Relaxed structures from a DFT study of Na at the coincidence interface of Mo(001) with TiN(001)

They can include metastable forms and reference structures, such as a clean host or a free molecule. Learned potentials proposed many of the starting structures, and made any amorphous part.

A periodic cell (127 Mo and 1 Na atoms), relaxed in r2SCAN:
128
Lattice="12.6031 0 0 0 12.6031 0 0 0 12.6031" pbc="T T T"
Na 0 0.001 0
Mo 3.135 0.001 0
Mo 6.301 0.001 0
Mo 9.467 0 -0.001
Mo 0 3.136 0
Mo 3.154 3.155 -0.001
Mo 6.301 3.152 -0.001
Mo 9.448 3.155 0
Mo 0 6.302 0
Mo 3.152 6.302 0
Mo 6.301 6.302 0
Mo 9.451 6.302 0
Mo 3.154 9.449 0
Mo 9.448 9.449 0
Mo -0.001 9.467 -0.001
Mo 6.301 9.452 0
Mo 1.606 1.607 1.605
Mo 4.734 1.575 1.574
Mo 7.868 1.575 1.575
Mo 10.997 1.608 1.606
Mo 1.574 4.735 1.573
Mo 4.724 4.726 1.575
Mo 7.878 4.725 1.574
Mo 11.029 4.735 1.573
Mo 1.574 7.869 1.574
Mo 4.724 7.879 1.575
Mo 7.878 7.879 1.574
Mo 11.028 7.869 1.574
Mo 1.607 10.998 1.605
Mo 4.734 11.03 1.573
Mo 7.868 11.029 1.574
Mo 10.996 10.997 1.607
Mo -0.001 0.001 3.135
Mo 3.146 3.147 3.145
Mo 9.457 3.147 3.146
Mo 3.145 9.457 3.146
Mo 9.457 9.457 3.146
Mo 3.154 0 3.155
Mo 6.301 0 3.15
Mo 9.447 0 3.154
Mo 0 3.155 3.154
Mo 6.301 3.152 3.15
Mo 0 6.302 3.151
Mo 3.15 6.302 3.15
Mo 6.301 6.302 3.156
Mo 9.452 6.302 3.151
Mo -0.001 9.449 3.154
Mo 6.301 9.453 3.15
Mo 1.574 1.575 4.734
Mo 4.724 1.575 4.724
Mo 7.878 1.575 4.724
Mo 11.029 1.575 4.734
Mo 1.574 4.726 4.724
Mo 4.727 4.729 4.728
Mo 7.875 4.728 4.727
Mo 11.028 4.725 4.724
Mo 1.574 7.879 4.724
Mo 4.727 7.876 4.728
Mo 7.875 7.876 4.727
Mo 11.029 7.879 4.724
Mo 1.574 11.029 4.734
Mo 4.724 11.029 4.724
Mo 7.878 11.03 4.724
Mo 11.029 11.029 4.735
Mo 0 0.001 6.301
Mo 3.15 0.001 6.302
Mo 6.301 0 6.301
Mo 9.453 0.001 6.301
Mo 0 3.152 6.301
Mo 3.15 3.152 6.301
Mo 6.301 3.157 6.301
Mo 9.452 3.152 6.301
Mo 0 6.302 6.301
Mo 3.156 6.302 6.301
Mo 6.301 6.302 6.301
Mo 9.446 6.302 6.301
Mo 6.301 9.447 6.301
Mo -0.001 9.452 6.301
Mo 3.15 9.453 6.301
Mo 9.452 9.453 6.301
Mo 1.574 1.575 7.868
Mo 4.724 1.575 7.878
Mo 7.879 1.575 7.878
Mo 11.029 1.575 7.868
Mo 1.574 4.725 7.879
Mo 4.728 4.728 7.875
Mo 7.876 4.728 7.875
Mo 11.028 4.725 7.878
Mo 1.574 7.879 7.879
Mo 4.728 7.876 7.875
Mo 7.876 7.875 7.875
Mo 11.028 7.879 7.878
Mo 1.573 11.029 7.868
Mo 4.724 11.03 7.878
Mo 7.879 11.029 7.879
Mo 11.029 11.029 7.869
Mo 3.155 0.001 9.448
Mo 9.448 0.001 9.447
Mo 0 3.155 9.448
Mo 6.302 6.302 9.447
Mo -0.001 9.449 9.448
Mo 0 0.001 9.467
Mo 6.301 0.001 9.452
Mo 3.146 3.147 9.457
Mo 9.457 3.147 9.457
Mo 6.301 3.152 9.452
Mo -0.001 6.302 9.451
Mo 3.15 6.302 9.452
Mo 9.452 6.302 9.453
Mo 3.146 9.457 9.457
Mo 6.301 9.453 9.452
Mo 9.457 9.457 9.457
Mo 1.607 1.607 10.995
Mo 4.734 1.575 11.028
Mo 7.868 1.574 11.029
Mo 10.996 1.607 10.997
Mo 1.575 4.735 11.028
Mo 4.724 4.725 11.029
Mo 7.878 4.725 11.027
Mo 11.029 4.735 11.029
Mo 1.573 7.869 11.029
Mo 4.724 7.879 11.029
Mo 7.878 7.879 11.028
Mo 11.028 7.869 11.029
Mo 1.606 10.996 10.996
Mo 4.735 11.029 11.028
Mo 7.869 11.029 11.028
Mo 10.997 10.997 10.997

A periodic cell (128 Mo and 1 Na atoms), relaxed in r2SCAN:
129
Lattice="12.6031 0 0 0 12.6031 0 0 0 12.6031" pbc="T T T"
Mo 6.306 3.139 0
Mo 9.45 3.138 0.002
Mo 12.59 3.168 0
Mo 0.001 6.293 0
Na 1.558 0.764 0.174
Mo 4.726 1.587 1.586
Mo 7.88 1.58 1.581
Mo 11.034 1.587 1.588
Mo 4.736 4.738 1.574
Mo 7.879 4.72 1.576
Mo 11.022 4.738 1.574
Mo 1.578 4.79 1.574
Mo 1.576 7.884 1.573
Mo 4.731 7.866 1.578
Mo 7.878 7.858 1.576
Mo 11.025 7.865 1.578
Mo 1.576 10.985 1.595
Mo 4.789 10.97 1.6
Mo 7.877 11.009 1.586
Mo 10.964 10.969 1.608
Mo 1.582 1.899 2.059
Mo 6.312 0.002 3.15
Mo 3.152 9.451 3.15
Mo 3.167 12.594 3.143
Mo 12.591 12.592 3.143
Mo 9.443 0 3.152
Mo 3.212 3.241 3.238
Mo 6.304 3.154 3.153
Mo 9.451 3.153 3.156
Mo 12.546 3.237 3.24
Mo 3.159 6.324 3.155
Mo 6.307 6.299 3.15
Mo 9.448 6.297 3.151
Mo 12.598 6.321 3.158
Mo 0.001 9.448 3.152
Mo 6.305 9.439 3.162
Mo 9.448 9.436 3.163
Mo 4.737 1.577 4.739
Mo 7.878 1.581 4.726
Mo 11.02 1.578 4.74
Mo 7.878 4.732 4.727
Mo 4.752 4.754 4.74
Mo 11.006 4.753 4.739
Mo 1.576 7.896 4.729
Mo 4.728 7.889 4.729
Mo 7.877 7.88 4.727
Mo 11.026 7.887 4.729
Mo 1.576 11.043 4.727
Mo 4.729 11.03 4.719
Mo 7.877 11.033 4.728
Mo 11.027 11.03 4.721
Mo 1.577 1.579 4.813
Mo 1.577 4.775 4.759
Mo 6.311 3.148 6.301
Mo 9.445 3.148 6.303
Mo 3.167 3.172 6.31
Mo 12.589 3.172 6.312
Mo 0 6.324 6.306
Mo 3.153 6.323 6.305
Mo 6.302 6.301 6.303
Mo 9.452 6.301 6.302
Mo 6.302 9.448 6.296
Mo 9.453 9.448 6.297
Mo 0.001 9.461 6.297
Mo 3.151 9.46 6.297
Mo 3.159 12.6 6.296
Mo 6.306 12.598 6.294
Mo 9.45 12.598 6.297
Mo 12.597 12.6 6.298
Mo 1.576 1.579 7.815
Mo 4.733 1.578 7.864
Mo 7.879 1.581 7.869
Mo 11.024 1.576 7.867
Mo 4.74 4.744 7.877
Mo 7.878 4.731 7.878
Mo 11.015 4.74 7.879
Mo 1.576 4.755 7.87
Mo 1.575 7.89 7.874
Mo 4.727 7.883 7.873
Mo 7.878 7.879 7.876
Mo 11.027 7.88 7.872
Mo 1.575 11.037 7.871
Mo 4.73 11.027 7.87
Mo 7.878 11.031 7.862
Mo 11.024 11.026 7.87
Mo 9.455 3.15 9.449
Mo 3.176 3.191 9.405
Mo 6.302 3.15 9.447
Mo 12.58 3.192 9.405
Mo 3.154 6.308 9.45
Mo 6.305 6.291 9.45
Mo 9.45 6.292 9.45
Mo 0.001 9.443 9.443
Mo 3.149 9.444 9.443
Mo 6.309 9.427 9.428
Mo 9.445 9.426 9.428
Mo 3.165 12.591 9.431
Mo 6.316 12.599 9.436
Mo 9.438 12.601 9.438
Mo 12.591 12.594 9.436
Mo 12.6 6.308 9.451
Mo 1.582 1.755 10.682
Mo 4.746 1.587 11.005
Mo 7.878 1.58 11.018
Mo 11.012 1.587 11.008
Mo 4.727 4.726 11.028
Mo 7.878 4.717 11.029
Mo 11.027 4.725 11.03
Mo 1.576 4.765 11.034
Mo 1.575 7.882 11.028
Mo 4.73 7.863 11.021
Mo 7.877 7.853 11.027
Mo 11.023 7.86 11.021
Mo 1.576 11.017 11.013
Mo 4.795 10.964 10.978
Mo 7.876 11.005 11.007
Mo 10.954 10.956 10.976
Mo 3.568 12.37 12.544
Mo 12.172 12.354 12.544
Mo 3.164 3.166 12.601
Mo 3.151 6.294 12.601
Mo 6.304 6.286 12.601
Mo 9.45 6.285 12.601
Mo 0.002 9.401 12.599
Mo 3.148 9.404 12.598
Mo 6.321 9.416 12.599
Mo 9.431 9.414 12.6
Mo 6.378 12.6 12.598
Mo 9.374 12.598 12.601

A periodic cell (73 Mo, 36 N, 1 Na and 36 Ti atoms), relaxed in r2SCAN with the first 26 atoms held:
146
Lattice="6.3013 6.3013 0 -6.3013 6.3013 0 -0.3913 -0.3913 23.6406" pbc="T T T"
Ti 0.128 2.231 19.224
N -2.032 6.373 19.151
Ti 2.118 4.221 19.257
N -4.114 4.291 19.339
Ti 0.077 6.375 19.267
Ti -2.03 8.482 19.267
Ti 2.101 8.51 19.252
Ti 0.106 10.506 19.252
Ti -2.035 4.213 19.351
N 0.045 4.298 19.352
N 4.235 4.281 19.358
N 2.178 6.338 19.358
Ti -4.191 6.37 19.351
Ti 4.269 6.372 19.354
N 0.043 8.448 19.354
N -4.107 8.45 19.352
N 0.029 0.049 19.465
N -2.054 2.132 19.465
Mo -3.588 4.816 21.495
Mo -0.289 4.812 21.5
Mo 2.977 5.08 21.509
Mo -3.592 8.115 21.5
Mo -0.277 8.128 21.508
Mo -0.518 1.585 21.584
Mo 3.044 7.966 21.555
Mo -0.438 11.449 21.555
Mo 0.07 2.175 0.992
Mo -3.086 5.321 0.982
Mo 0.057 5.324 0.97
Mo 3.197 5.301 0.983
Mo -3.08 8.463 0.971
Mo 0.05 8.457 0.98
Mo 3.192 8.473 0.992
Mo 0.067 11.6 0.992
Mo -1.518 3.749 2.524
Mo 1.636 3.741 2.515
Mo -4.659 6.888 2.524
Mo -1.515 6.892 2.501
Mo 1.627 6.888 2.522
Mo -1.519 10.034 2.522
Mo 1.632 10.039 2.529
Mo 4.782 6.888 2.571
Mo 0.061 2.169 4.119
Mo -3.091 5.317 4.146
Mo 0.059 5.327 4.12
Mo 3.208 5.314 4.147
Mo -3.082 8.467 4.122
Mo 3.202 8.468 4.13
Mo 0.06 11.61 4.129
Mo 0.059 8.467 4.154
Mo -1.526 3.752 5.665
Mo 1.646 3.754 5.662
Mo -4.658 6.882 5.664
Mo -1.511 6.898 5.689
Mo 1.632 6.898 5.693
Mo 4.774 6.88 5.679
Mo -1.511 10.04 5.694
Mo 1.63 10.038 5.696
Mo 0.061 2.168 7.188
Mo -3.089 5.319 7.309
Mo 3.212 5.318 7.303
Mo 0.061 5.354 7.272
Mo -3.055 8.47 7.271
Mo 0.059 8.468 7.335
Mo 3.177 8.471 7.271
Mo 0.062 11.587 7.271
Mo 1.543 3.648 8.713
Mo -1.417 3.651 8.713
Mo -4.759 6.991 8.713
Mo 4.88 6.988 8.717
Mo -1.565 6.843 8.864
Mo 1.685 6.839 8.862
Mo -1.568 10.094 8.864
Mo 1.687 10.094 8.859
Mo 0.061 5.507 10.467
Mo -2.902 8.466 10.464
Mo 3.03 8.464 10.454
Mo 0.058 11.437 10.455
Mo 0.064 2.165 10.568
Na 0.064 8.473 10.608
Mo -2.184 4.4 11.005
Mo 2.295 4.401 11.01
Mo -4.008 6.226 11.007
Mo 4.12 6.225 11.015
N 0.059 6.377 12.772
N -2.029 8.464 12.772
N 2.145 8.463 12.798
N 0.057 10.551 12.799
N 0.055 2.16 12.886
Ti 0.056 0.104 12.96
Ti -2.001 2.162 12.958
Ti 2.113 2.165 12.965
Ti -4.218 4.188 12.97
Ti 0.059 4.217 12.963
N -2.045 4.264 13.014
N 2.16 4.264 13.024
N -4.143 6.362 13.016
Ti -1.969 6.437 12.959
Ti 2.087 6.436 12.968
N 4.258 6.363 13.029
Ti -1.97 10.492 12.967
Ti 0.058 8.463 13.141
Ti -2.048 4.263 15.031
Ti -4.142 6.357 15.032
N -2.043 6.363 15.035
N 0.057 0.061 15.078
N -2.043 2.161 15.076
Ti 0.055 2.16 15.122
N 2.158 2.16 15.064
N -4.143 4.263 15.065
N 0.056 4.261 15.065
Ti 2.163 4.267 15.052
N 4.26 4.264 15.065
Ti 0.062 6.344 15.059
N 2.159 6.365 15.065
Ti 4.255 6.359 15.051
Ti -2.061 8.468 15.058
N 0.059 8.464 15.088
Ti 2.178 8.464 15.085
Ti 0.057 10.583 15.086
Ti 0.044 8.449 17.14
Ti 0.039 0.063 17.249
Ti -2.042 2.143 17.25
N 0.058 2.163 17.185
N -2.043 4.249 17.203
Ti -4.119 4.285 17.196
Ti 0.038 4.28 17.198
N 2.158 4.263 17.181
Ti 4.254 4.295 17.215
Ti -2.057 6.349 17.193
N -4.157 6.362 17.204
N 0.065 6.359 17.184
Ti 2.191 6.359 17.215
N 4.264 6.368 17.224
Ti -4.127 8.444 17.197
N -2.045 8.471 17.184
N 2.164 8.463 17.188
N 0.058 10.569 17.188
Mo -1.912 6.494 22.941
Mo 1.243 3.347 22.989
Mo -1.909 3.369 23.025
Mo -5.038 6.496 23.025
Mo 1.22 6.5 22.985
Mo -1.905 9.627 22.986
Mo 1.231 9.635 22.996
Mo 4.384 6.489 23.174

A periodic cell (73 Mo, 36 N, 1 Na and 36 Ti atoms), relaxed in r2SCAN with the first 26 atoms held:
146
Lattice="6.3013 6.3013 0 -6.3013 6.3013 0 -0.3913 -0.3913 23.6406" pbc="T T T"
Ti 0.128 2.231 19.224
N -2.032 6.373 19.151
Ti 2.118 4.221 19.257
N -4.114 4.291 19.339
Ti 0.077 6.375 19.267
Ti -2.03 8.482 19.267
Ti 2.101 8.51 19.252
Ti 0.106 10.506 19.252
Ti -2.035 4.213 19.351
N 0.045 4.298 19.352
N 4.235 4.281 19.358
N 2.178 6.338 19.358
Ti -4.191 6.37 19.351
Ti 4.269 6.372 19.354
N 0.043 8.448 19.354
N -4.107 8.45 19.352
N 0.029 0.049 19.465
N -2.054 2.132 19.465
Mo -3.588 4.816 21.495
Mo -0.289 4.812 21.5
Mo 2.977 5.08 21.509
Mo -3.592 8.115 21.5
Mo -0.277 8.128 21.508
Mo -0.518 1.585 21.584
Mo 3.044 7.966 21.555
Mo -0.438 11.449 21.555
Mo 0.067 2.175 0.983
Mo -3.088 5.323 0.965
Mo 0.054 5.326 0.962
Mo 3.194 5.302 0.967
Mo -3.083 8.465 0.964
Mo 0.047 8.459 0.961
Mo 3.19 8.475 0.985
Mo 0.065 11.601 0.984
Mo 1.633 3.743 2.504
Mo -1.522 3.751 2.512
Mo -4.664 6.891 2.514
Mo -1.518 6.895 2.488
Mo 1.624 6.892 2.505
Mo -1.521 10.038 2.509
Mo 1.63 10.044 2.518
Mo 4.781 6.892 2.562
Mo 0.057 2.172 4.099
Mo -3.094 5.323 4.107
Mo 0.055 5.325 4.112
Mo 3.205 5.32 4.108
Mo -3.091 8.473 4.116
Mo 0.054 8.473 4.108
Mo 3.201 8.474 4.125
Mo 0.056 11.616 4.118
Mo -1.521 3.758 5.645
Mo 1.631 3.76 5.644
Mo -1.521 6.898 5.648
Mo -4.667 6.894 5.65
Mo 1.632 6.897 5.651
Mo 4.775 6.893 5.667
Mo -1.522 10.057 5.672
Mo 1.632 10.054 5.676
Mo 0.056 2.169 7.177
Mo 0.053 8.468 7.201
Mo -3.084 5.329 7.257
Mo 3.198 5.327 7.255
Mo 0.056 5.359 7.251
Mo -3.056 8.471 7.261
Mo 3.169 8.471 7.261
Mo 0.056 11.592 7.255
Mo -1.421 3.606 8.743
Mo 1.536 3.605 8.745
Mo -4.798 7.005 8.743
Mo 4.913 7.006 8.749
Mo -1.632 6.831 8.757
Mo 1.747 6.828 8.754
Mo -1.607 10.14 8.83
Mo 1.722 10.141 8.829
Mo 0.059 8.566 9.969
Mo 0.058 2.144 10.533
Mo 0.058 11.196 10.643
Na 0.057 5.747 10.694
Mo -2.541 8.421 10.774
Mo 2.645 8.416 10.783
Mo -2.351 4.255 10.964
Mo 2.464 4.262 10.968
Mo -4.003 6.246 10.985
Mo 4.115 6.249 10.992
Ti 0.059 8.481 12.728
N 0.055 2.158 12.89
N -2.052 8.446 12.879
N 2.168 8.445 12.894
N 0.057 10.588 12.861
Ti 0.057 0.111 12.983
Ti -1.98 2.155 13.004
Ti 2.094 2.158 13.007
Ti -4.195 4.217 13.011
Ti 0.06 4.225 13.032
N -2.035 4.256 12.999
N 2.153 4.257 13.009
N -4.145 6.356 13.021
Ti -1.965 6.376 13.017
N 0.058 6.354 12.966
Ti 2.085 6.376 13.027
N 4.261 6.356 13.033
Ti -1.993 10.522 13.008
Ti -2.041 4.252 15.049
Ti -2.018 8.458 15.037
N 0.059 8.468 15.027
Ti 0.057 2.149 15.125
N -2.053 2.157 15.097
N -4.139 4.258 15.077
N 0.057 4.256 15.079
Ti 2.155 4.254 15.068
N 4.257 4.259 15.077
N -6.244 6.351 15.094
Ti -4.151 6.359 15.052
N -2.048 6.355 15.054
Ti 0.061 6.382 15.095
N 2.164 6.358 15.083
Ti 4.266 6.363 15.071
N -4.132 8.457 15.084
Ti 2.134 8.457 15.061
Ti 0.058 10.551 15.088
Ti -2.048 2.141 17.249
N 0.056 2.158 17.193
N -2.045 4.246 17.212
Ti -4.124 4.279 17.192
Ti 0.038 4.275 17.2
N 2.159 4.259 17.189
Ti 4.259 4.29 17.208
N -4.155 6.359 17.21
Ti -2.051 6.35 17.193
N 0.065 6.364 17.205
Ti 2.186 6.36 17.212
N 4.263 6.365 17.23
Ti -4.122 8.442 17.198
Ti 0.046 8.45 17.201
N -2.041 8.47 17.182
N 2.159 8.462 17.183
N 0.058 10.563 17.188
Ti 0.04 0.056 17.254
Mo -1.913 6.494 22.935
Mo 1.24 3.348 22.982
Mo -1.909 3.371 23.019
Mo -5.038 6.498 23.019
Mo 1.221 6.5 22.976
Mo -1.907 9.63 22.98
Mo 1.231 9.638 22.991
Mo 4.383 6.49 23.17

A periodic cell (73 Mo, 36 N, 1 Na and 36 Ti atoms), relaxed in r2SCAN with the first 26 atoms held:
146
Lattice="6.3013 6.3013 0 -6.3013 6.3013 0 -0.3913 -0.3913 23.6406" pbc="T T T"
Ti 0.128 2.231 19.224
N -2.032 6.373 19.151
Ti 2.118 4.221 19.257
N -4.114 4.291 19.339
Ti 0.077 6.375 19.267
Ti -2.03 8.482 19.267
Ti 2.101 8.51 19.252
Ti 0.106 10.506 19.252
Ti -2.035 4.213 19.351
N 0.045 4.298 19.352
N 4.235 4.281 19.358
N 2.178 6.338 19.358
Ti -4.191 6.37 19.351
Ti 4.269 6.372 19.354
N 0.043 8.448 19.354
N -4.107 8.45 19.352
N 0.029 0.049 19.465
N -2.054 2.132 19.465
Mo -3.588 4.816 21.495
Mo -0.289 4.812 21.5
Mo 2.977 5.08 21.509
Mo -3.592 8.115 21.5
Mo -0.277 8.128 21.508
Mo -0.518 1.585 21.584
Mo 3.044 7.966 21.555
Mo -0.438 11.449 21.555
Mo 0.062 2.171 0.983
Mo -3.094 5.318 0.966
Mo 0.047 5.321 0.963
Mo 3.188 5.296 0.967
Mo -3.088 8.459 0.964
Mo 0.041 8.452 0.961
Mo 3.185 8.469 0.986
Mo 0.058 11.596 0.986
Mo -1.529 3.745 2.512
Mo 1.624 3.735 2.506
Mo -4.671 6.885 2.515
Mo -1.529 6.886 2.494
Mo 1.615 6.884 2.506
Mo -1.531 10.029 2.511
Mo 1.62 10.035 2.514
Mo 4.772 6.883 2.56
Mo 0.046 2.161 4.099
Mo -3.11 5.31 4.108
Mo 0.04 5.315 4.116
Mo 3.19 5.307 4.108
Mo -3.102 8.46 4.111
Mo 0.039 8.46 4.109
Mo 3.189 8.462 4.121
Mo 0.041 11.606 4.125
Mo -1.546 3.735 5.645
Mo 1.619 3.74 5.651
Mo -4.683 6.879 5.651
Mo -1.541 6.883 5.671
Mo 1.618 6.883 5.651
Mo 4.753 6.884 5.661
Mo -1.541 10.039 5.674
Mo 1.615 10.035 5.655
Mo 0.044 2.16 7.176
Mo 0.04 8.459 7.202
Mo 3.155 8.46 7.249
Mo -3.114 5.302 7.257
Mo 0.045 5.348 7.262
Mo 3.185 5.317 7.253
Mo -3.078 8.461 7.255
Mo 0.045 11.573 7.262
Mo -1.391 3.636 8.746
Mo 1.509 3.606 8.746
Mo -4.792 7.017 8.745
Mo 4.914 6.98 8.748
Mo -1.627 6.794 8.834
Mo 1.687 6.769 8.755
Mo -1.628 10.127 8.832
Mo 1.689 10.152 8.758
Mo -0.049 8.46 9.962
Mo 0.057 2.156 10.538
Mo -2.693 8.467 10.629
Na 2.763 8.46 10.698
Mo 0.107 5.874 10.786
Mo 0.099 11.054 10.784
Mo 2.272 4.412 10.984
Mo -2.04 4.558 10.966
Mo 4.263 6.065 10.976
Mo -4.034 6.213 10.983
Ti 0.043 8.465 12.731
N -2.068 8.464 12.841
N 0.055 2.159 12.893
N 0.075 6.354 12.882
N 0.073 10.573 12.894
Ti 0.063 0.124 13.004
Ti -2.011 2.162 13.029
Ti 2.108 2.164 12.986
Ti -4.157 4.187 13.028
Ti 0.065 4.197 13.007
N -2.037 4.255 13.001
N 2.165 4.262 13.028
N -4.137 6.363 13.019
Ti -2 6.415 12.998
Ti 2.146 6.437 13.029
N 4.265 6.371 13.016
N 2.171 8.459 12.982
Ti -2.002 10.514 13.008
Ti -2.036 4.256 15.049
N -2.039 6.359 15.048
Ti 0.067 6.385 15.037
N 0.054 8.464 15.026
N -2.038 2.161 15.091
Ti 0.073 2.162 15.124
N -4.136 4.267 15.083
N 0.059 4.274 15.085
Ti 2.158 4.256 15.071
N 4.265 4.267 15.077
N -6.24 6.353 15.098
Ti -4.146 6.365 15.051
N 2.165 6.361 15.084
Ti 4.268 6.366 15.069
N -4.131 8.461 15.079
Ti -2.031 8.467 15.063
Ti 2.135 8.466 15.116
Ti 0.065 10.541 15.059
Ti 0.042 0.056 17.25
N 0.059 2.16 17.193
Ti -4.122 4.281 17.193
N -2.041 4.25 17.212
Ti 0.04 4.283 17.199
N 2.161 4.263 17.188
Ti 4.26 4.29 17.21
N -4.153 6.361 17.211
Ti -2.051 6.354 17.191
N 0.067 6.365 17.182
Ti 2.189 6.363 17.212
N 4.266 6.367 17.23
Ti -4.122 8.443 17.203
N -2.039 8.47 17.186
Ti 0.045 8.451 17.201
N 2.161 8.463 17.207
N 0.06 10.563 17.183
Ti -2.038 2.144 17.252
Mo -1.917 6.493 22.94
Mo 1.239 3.344 22.984
Mo -1.913 3.368 23.02
Mo -5.041 6.497 23.02
Mo 1.218 6.497 22.977
Mo -1.911 9.628 22.982
Mo 1.228 9.637 22.989
Mo 4.378 6.489 23.169

A periodic cell (73 Mo, 36 N, 1 Na and 36 Ti atoms), relaxed in r2SCAN with the first 26 atoms held:
146
Lattice="6.3013 6.3013 0 -6.3013 6.3013 0 -0.3913 -0.3913 23.6406" pbc="T T T"
Ti 0.128 2.231 19.224
N -2.032 6.373 19.151
Ti 2.118 4.221 19.257
N -4.114 4.291 19.339
Ti 0.077 6.375 19.267
Ti -2.03 8.482 19.267
Ti 2.101 8.51 19.252
Ti 0.106 10.506 19.252
Ti -2.035 4.213 19.351
N 0.045 4.298 19.352
N 4.235 4.281 19.358
N 2.178 6.338 19.358
Ti -4.191 6.37 19.351
Ti 4.269 6.372 19.354
N 0.043 8.448 19.354
N -4.107 8.45 19.352
N 0.029 0.049 19.465
N -2.054 2.132 19.465
Mo -3.588 4.816 21.495
Mo -0.289 4.812 21.5
Mo 2.977 5.08 21.509
Mo -3.592 8.115 21.5
Mo -0.277 8.128 21.508
Mo -0.518 1.585 21.584
Mo 3.044 7.966 21.555
Mo -0.438 11.449 21.555
Mo 0.062 2.177 0.981
Mo -3.094 5.325 0.967
Mo 0.048 5.328 0.961
Mo 3.187 5.304 0.966
Mo -3.088 8.467 0.964
Mo 0.041 8.46 0.965
Mo 3.184 8.476 0.984
Mo 0.058 11.603 0.984
Mo 1.623 3.749 2.504
Mo -1.528 3.752 2.509
Mo -4.671 6.895 2.505
Mo -1.526 6.897 2.49
Mo 1.615 6.894 2.51
Mo -1.53 10.039 2.507
Mo 1.62 10.044 2.517
Mo 4.77 6.894 2.559
Mo 0.043 2.177 4.099
Mo -3.103 5.321 4.112
Mo 0.043 5.333 4.11
Mo 3.19 5.325 4.105
Mo -3.1 8.475 4.113
Mo 0.044 8.471 4.122
Mo 3.184 8.476 4.12
Mo 0.046 11.616 4.12
Mo -1.55 3.766 5.641
Mo 1.626 3.761 5.646
Mo -4.681 6.896 5.638
Mo -1.539 6.903 5.659
Mo 1.62 6.898 5.677
Mo 4.757 6.892 5.664
Mo -1.532 10.054 5.665
Mo 1.615 10.056 5.667
Mo 0.035 2.185 7.171
Mo 3.187 5.331 7.23
Mo 0.043 8.474 7.239
Mo -3.111 5.332 7.261
Mo 0.041 5.369 7.253
Mo -3.091 8.471 7.258
Mo 3.152 8.478 7.255
Mo 0.051 11.613 7.258
Mo -4.842 7.068 8.63
Mo -1.443 3.666 8.705
Mo 1.486 3.636 8.751
Mo -1.606 6.835 8.81
Mo 4.89 7.033 8.758
Mo -1.623 10.145 8.783
Mo 1.687 10.128 8.807
Mo 1.764 6.757 8.868
Mo 0.152 8.371 10.024
Mo -0.078 2.287 10.526
Mo -0.015 5.786 10.707
Mo 2.735 8.543 10.709
Mo -2.4 8.7 10.748
Mo -0.171 10.916 10.754
Na -3.996 6.214 10.851
Mo -2.063 4.281 11.021
Mo 2.298 4.387 10.992
Mo 4.133 6.223 10.998
Ti 0.067 8.46 12.684
N 0.079 2.134 12.872
N 0.053 6.336 12.858
N -2.041 8.455 12.889
N 2.187 8.468 12.873
N 0.065 10.563 12.904
Ti -1.967 2.143 12.994
Ti 0.077 4.183 12.995
Ti -4.177 4.265 13.025
N -2.032 4.252 13.043
N 2.155 4.265 13.035
Ti -6.204 6.391 13
Ti -2.043 6.396 13.013
Ti 2.109 6.414 13.004
N 4.257 6.367 13.04
Ti -4.176 8.423 13.007
Ti -2.002 10.524 13.002
N -4.144 6.361 13.056
Ti 0.064 6.372 15.043
Ti -2.017 8.464 15.04
N 0.067 8.456 15.023
N -2.044 2.156 15.098
Ti 0.063 2.155 15.109
N -4.137 4.254 15.079
Ti -2.039 4.255 15.057
N 0.061 4.263 15.086
Ti 2.163 4.259 15.07
N -6.242 6.35 15.094
Ti -4.135 6.349 15.096
N -2.035 6.356 15.052
N 2.162 6.361 15.072
Ti 4.263 6.361 15.072
N -4.13 8.458 15.08
Ti 2.15 8.46 15.068
Ti 0.058 10.539 15.064
N -2.036 10.56 15.085
N 0.059 2.158 17.191
N -2.04 4.245 17.213
Ti -4.123 4.274 17.195
Ti 0.042 4.279 17.202
N 2.161 4.26 17.187
Ti 4.261 4.291 17.225
N -4.154 6.359 17.231
Ti -2.044 6.353 17.192
N 0.069 6.364 17.183
Ti 2.187 6.361 17.206
N 4.265 6.365 17.228
Ti -4.121 8.44 17.196
Ti 0.051 8.447 17.204
N -2.036 8.469 17.182
N 2.16 8.46 17.184
N 0.061 10.558 17.184
Ti 0.04 0.054 17.251
Ti -2.044 2.138 17.254
Mo -1.917 6.497 22.936
Mo 1.238 3.348 22.982
Mo -1.914 3.372 23.018
Mo -5.042 6.5 23.019
Mo 1.219 6.502 22.981
Mo -1.911 9.632 22.982
Mo 1.227 9.641 22.989
Mo 4.38 6.492 23.169
